## PbCuBS3 (space group P213, no. 198)
r2SCAN+rVV10 results
density-of-states mass of the electrons: 0.80 mₑ
electron mass in the lightest direction: 0.86 mₑ
electron mass in the heaviest direction: 0.86 mₑ
electrons' distance to the next band at their edge: 0.62 eV
density-of-states mass of the holes: 5.88 mₑ
hole mass in the lightest direction: 2.49 mₑ